r2SCAN with a full core hole predicts that an O atom (neighbours Zn at 1.97 Å (which has 4 O), Zn at 2.04 Å (3 O), Zn at 2.07 Å (4 O), In at 2.13 Å (5 O); 2.78 Å from the defect) at an O vacancy (charge 0; the missing O was bonded to 1 Ga and 2 Zn; nearest metals Zn at 1.6 Å, Ga at 1.7 Å, Zn at 1.8 Å, Zn at 2.7 Å and Zn at 3.3 Å) in a-InGaZnO4 (broadening of 1 eV, energy axis shifted so the ZnO peak matches experiment) (remark: such values missed their lab check; a learned potential made the glass) has an oxygen K-edge photoabsorption onset (defined by σ reaching 0.25 Mb) of 532.11 eV, an O K-edge XAS centroid (528–548 eV) of 538.37 eV, an O K-edge NEXAFS peak position (1st of 5) of 533.4 eV, an E_peak (O K-edge XAS, 2nd of 5 peaks) of 534.8 eV, an O K-edge XANES peak position (peak 3 of 5) of 537.1 eV and a 4th peak energy in O K-XANES (of 5 peaks) of 543.9 eV.